DFT results

compound & symmetry & case & functional & result & experiment \\
\hline
KIBr2 & No. 166 & neutral iodine-on-bromine antisite defect, 28-atom host supercell & DFT-HSE06 & theoretical maximum gap around the Fermi energy 2.782 eV; theoretical HOMO-LUMO gap 2.782 eV & - \\
TlTaF6 & No. 148 & - & r2SCAN0 & theoretical maximum gap around the Fermi energy 6.951 eV; theoretical HOMO-LUMO gap 6.951 eV & - \\
CdAs2 & I4122 & Fe substituting for As, 1 in 16 & DSH & theoretical maximum gap around the Fermi energy 0.671 eV; theoretical HOMO-LUMO gap 0.671 eV; total spin magnetic moment of the cell 3 μ_B; maximum atom-resolved spin moment 3.446 μ_B & undoped CdAs2 (tetragonal, I4122): band gap = 1.0 eV \\
BaH2O7Cl2 & C2/c & - & DD-PBE0 & theoretical maximum gap around the Fermi energy 9.606 eV; theoretical HOMO-LUMO gap 9.606 eV & - \\